We ran HSE06 on KSr2InBr6 [R3] and found that its E_form is -1.95 eV atom⁻¹. We ran rMS-RPBEl on AlPdMg4 [I422] and found that its average DOS within approximately ±0.2 eV of the Fermi level is 0.324 states/eV per atom.